Computed values

[r²SCAN] ZnAlSbSe (space group R3m): B_0 = 56 GPa
[GGA-PBEsol] Ba2ScBiHf2O9 (space group Cmmm): ΔH_f = -3.1 eV/atom
[GW (G₀W₀@PBE)] Sc2O3 (scandium oxide) (space group No. 164): computed energy band gap = 5.4 eV; vs expt.: Sc2O3 (bixbyite, Ia-3): band gap = 6.3 eV
[GGA-PBEsol] Ir3PtNi2 (space group P3m1): ΔH_f = 0.1 eV/atom
[HSEsol] MnScCl5 (space group No. 15), ↑↑↓↓ spin order: computed energy band gap = 4.4 eV
[MACE-MPA-0 (machine-learned potential)] Ga2PtNiZr8 (space group No. 89) (remark: without LO-TO splitting): highest optical phonon frequency at Γ = 191 cm⁻¹
[r2SCAN+rVV10] CdNi2Br6 (space group P-31m) (remark: doubtful): electron effective mass = 1.88 mₑ
[PET-MAD-S 1.6 (machine-learned potential)] Ga3Au4Zr2 (space group No. 12): lowest optical phonon frequency at Γ (imaginary shown as negative) = 34.09 cm⁻¹
[r²SCAN] Al3Cu2 (space group No. 164), ε_[1-100] = +2.4%, uniaxial: average transverse strain = -0.655 %
[vdW-DF-C09] YGaO3 (space group Pm-3m), on the lattice of LaGaO3: computed minimum direct energy gap = 3.319 eV
[r²SCAN] CoCuAs (space group P4/nmm): unit-cell edge length a = 3.749 Å, lattice parameter c = 5.600 Å, calculated density = 8.328 g/cc, average nearest-neighbor distance ⟨d_NN⟩ = 2.370 Å
[HSE06] Li2BaGeS4 (space group No. 121): electron effective mass = 0.42 mₑ
[r²SCAN] Al4Pd5Y (space group No. 123), using the ScPd5Al4 cell parameters: G_H = 55.44 GPa, VRH-averaged elastic modulus E = 150.4 GPa, C11 = 202.5 GPa, C12 = 155.8 GPa, C13 = 152.8 GPa, C33 = 250.1 GPa
[r²SCAN] GeSi5 (space group No. 164), ε_[0001] = -2%, uniaxial (remark: without LO-TO splitting): highest optical phonon frequency at Γ = 524 cm⁻¹
[LDA] L12 Cu3Pt, -2% (110) biaxial strain (remark: doubtful): average v_F = 5.382 10⁵ m/s
[mBJ] GaIn6As7 (space group No. 146): computed energy band gap = 0.7 eV